Calculated properties

compound & case & functional & remark & result \\
\hline
thermal ALD of Ru on Ru(0001) from Ru(CH2CHCHCH2)(CO)3, then NH3, then H2 & doses: 10 Pa for 2 s then 100 Pa for 10 s then 100 Pa for 10 s, with 5 s purges & a mean-field microkinetic model on optB88-vdW//rev-vdW-DF2 (worse than guessing on published processes) & this model missed its lab check; the precursor already loosens a ligand as it lands; the model has no sink for the precursor's carbon, so any that stays limits growth; no growth of Ru, with solid C favoured; that may be false, as this functional puts deposition too far uphill & net number of Ru atoms deposited per unit area per cycle at 200 °C 0.00 atoms/nm²; net number of Ru atoms deposited per unit area per cycle at 300 °C 0.0094 atoms/nm² \\
thermal ALD of RuSi on Ru/Si-terminated CsCl-type RuSi(110) from Ru(Me-amd)2(CO)2, then SiH4 & doses: 10 Pa for 2 s then 100 Pa for 10 s, with 5 s purges, Me-amd: N,N'-dimethylacetamidinate & a mean-field microkinetic model on RPBE//rev-vdW-DF2 (worse than guessing on published processes) & this model missed its lab check; growth from the precursor alone may be false; the model has no sink for the precursor's carbon, so any that stays limits growth; no growth of RuSi; that may be false, as this functional puts deposition too far uphill & net number of Ru atoms deposited per unit area per cycle at 400 °C 0.00 atoms/nm²; net number of Si atoms deposited per unit area per cycle at 400 °C 0.00 atoms/nm² \\